DFT results

the intermediate in the aqueous cleavage of the In-N bond of In(OH)2(H2O)-NH2 (a cluster model of InN) by H3PO4, 3 further explicit waters, etchant at 1 mol/L, a path on which the metal first binds the new group; at this point: with the bond whole and a new group other than water on the metal
functional: ωB97M-V/SMD//B3LYP-D4
Wiberg bond order (WBO) of the indium–nitrogen bond to the leaving group: 0.35
intrinsic atomic orbital partial charge on the central indium atom: 1.57 e
IAO charge on the leaving N: -0.81 e